{"formula": "CaAl₂O₄", "sg": "P2₁/m, monoclinic", "xc": "the study of doping limits (r2SCAN, against HSE06's band edges)", "n-type doping limit below the conduction-band bottom [eV]": 1.22, "p-type doping limit above the valence-band top [eV]": 0.80}
{"formula": "ZnInAsTe", "sg": "R3m", "xc": "the study of doping limits (r2SCAN+rVV10, against HSE06's band edges)", "n-type doping limit below the conduction-band bottom [eV]": -0.103, "p-type doping limit above the valence-band top [eV]": 0.06}
{"formula": "CuTaO₃", "sg": "C2/m, monoclinic", "xc": "the study of doping limits (r2SCAN, against HSE06's band edges)", "n-type doping limit below the conduction-band bottom [eV]": 1.499, "p-type doping limit above the valence-band top [eV]": 0.78}
{"formula": "ordered Ge₀.₁₂₅Si₀.₈₇₅", "sg": "P4̄3m, cubic", "xc": "the study of doping limits (r2SCAN+rVV10, against HSE06's band edges)", "n-type doping limit below the conduction-band bottom [eV]": -1.33, "p-type doping limit above the valence-band top [eV]": -1.44, "lower doping limit [eV]": -1.44}
{"formula": "Ba₂ZnWO₆", "sg": "Fm3̄m, cubic", "xc": "the study of doping limits (r2SCAN, against HSE06's band edges)", "n-type doping limit below the conduction-band bottom [eV]": 0.58, "p-type doping limit above the valence-band top [eV]": 1.38}
{"formula": "Li₂ZnGeO₄", "sg": "Pc, monoclinic", "xc": "the study of doping limits (r2SCAN, against HSE06's band edges)", "n-type doping limit below the conduction-band bottom [eV]": 0.55, "p-type doping limit above the valence-band top [eV]": 1.74}
{"formula": "Be2PN3", "sg": "Cmc21", "xc": "the study of doping limits (r2SCAN, against HSE06's band edges)", "n-type doping limit below the conduction-band bottom [eV]": 1.63, "p-type doping limit above the valence-band top [eV]": 0.98, "higher doping limit [eV]": 1.63}
{"formula": "Ag₂CuAsS₄", "sg": "I4̄, tetragonal", "xc": "the study of doping limits (r2SCAN, against HSE06's band edges)", "n-type doping limit below the conduction-band bottom [eV]": 0.524, "p-type doping limit above the valence-band top [eV]": -0.14}
{"formula": "CaIn₂P₂", "sg": "P6₃/mmc, hexagonal", "xc": "the study of doping limits (r2SCAN+rVV10, against HSE06's band edges)", "n-type doping limit below the conduction-band bottom [eV]": 0.00, "p-type doping limit above the valence-band top [eV]": -1.18}
{"formula": "Cu₂SiSe₃", "sg": "Cc, monoclinic", "xc": "the study of doping limits (r2SCAN+rVV10, against HSE06's band edges)", "n-type doping limit below the conduction-band bottom [eV]": 0.87, "p-type doping limit above the valence-band top [eV]": -0.58, "lower doping limit [eV]": -0.58}
{"formula": "RhAs2", "sg": "P21/c", "xc": "the study of doping limits (r2SCAN, against HSE06's band edges)", "n-type doping limit below the conduction-band bottom [eV]": -0.89, "p-type doping limit above the valence-band top [eV]": -0.95}
{"formula": "BaZnAs₂O₇", "sg": "P2₁/c, monoclinic", "xc": "the study of doping limits (r2SCAN, against HSE06's band edges)", "n-type doping limit below the conduction-band bottom [eV]": 0.93, "p-type doping limit above the valence-band top [eV]": 1.64}